Calculated properties

When lanthanum incorporated on the zirconium sublattice next to an oxygen monovacancy in monoclinic ZrO₂ [P2₁/c, no. 14] (charge +2, spin 1/2, on the O site with 3 Zr at a mean 2.09 Å, about C1 symmetry, nucleus: Zr with 7 O at 2.04 to 2.62 Å, 2.62 Å from the atom with the most spin) is calculated with PBEsol on HSE06 geometries (remark: the isotropic part is numerically unsure by about 3 MHz; the isotropic part lacks core polarization), the ⁹¹Zr isotropic hyperfine coupling constant is 2.63 MHz.
When F on O's site next to La on Zr's site in HfZrO4 [Pc] (polar orthorhombic phase, Hf and Zr in alternate (001) planes, charge +1, spin 1/2, on the O site with 2 Hf and 1 Zr at a mean 2.11 Å, about C1 symmetry, nucleus: Zr with 7 O at 2.02 to 2.29 Å, 2.12 Å from the atom with the most spin) is calculated with DD-PBE0 on HSE06 geometries (remark: a lower, rearranged state exists; the isotropic part is numerically unsure by about 3 MHz; the isotropic part lacks core polarization), the ⁹¹Zr isotropic hyperfine coupling constant is 14.9 MHz.